Q: What does Eliashberg theory (on r2SCAN's linear response, with PBEsol's spin-orbit correction) give for intermetallic CaAuSn in #44?
A: The λ_ep⟨(ħω)²⟩ in r²SCAN, including any correction for spin–orbit coupling is 66 meV² and the logarithmic average phonon frequency ω_log is 9.8 meV.

Q: What does r2SCAN give for P4 S3 Y8 in #12?
A: The λ_ep⟨(ħω)²⟩ in r²SCAN, including any correction for spin–orbit coupling is 196 meV², the logarithmic average phonon frequency ω_log in r2SCAN, including any spin-orbit correction is 20.6 meV and the J_d (clean limit) is 0.00 MA/cm².

Q: What does r2SCAN give for inverse perovskite La3InN?
A: The λ_ep⟨(ħω)²⟩ in r²SCAN, including any correction for spin–orbit coupling is 129 meV² and the logarithmic average phonon frequency ω_log in r2SCAN, including any spin-orbit correction is 14.1 meV.

Q: What does r2SCAN give for rock-salt TmP?
A: The λ_ep⟨(ħω)²⟩ in r²SCAN, including any correction for spin–orbit coupling is 96 meV² and the logarithmic average phonon frequency ω_log in r2SCAN, including any spin-orbit correction is 27.1 meV.

Task: estimate the Eliashberg theory (on r2SCAN's linear response, with PBEsol's spin-orbit correction) result for ScZr2Sb (scandium zirconium antimonide) in #63.
Answer: λ_ep⟨(ħω)²⟩ in r²SCAN, including any correction for spin–orbit coupling 128 meV² and logarithmic average phonon frequency ω_log 15.3 meV

Task: estimate the Eliashberg theory (on r2SCAN's linear response, with PBEsol's spin-orbit correction) result for intermetallic BaMg4Sn2 in #136.
Answer: λ_ep⟨(ħω)²⟩ in r²SCAN, including any correction for spin–orbit coupling 143 meV² and logarithmic average phonon frequency ω_log in r2SCAN, including any spin-orbit correction 12.1 meV

Q: What does r2SCAN give for B1 S3 Sc4 in #65?
A: The λ_ep⟨(ħω)²⟩ in r²SCAN, including any correction for spin–orbit coupling is 278 meV² and the logarithmic average phonon frequency ω_log is 29.8 meV.

Task: estimate the r2SCAN result for Y3S4 (yttrium sulfide) in #65.
Answer: λ_ep⟨(ħω)²⟩ in r²SCAN, including any correction for spin–orbit coupling 145 meV² and logarithmic average phonon frequency ω_log 20.8 meV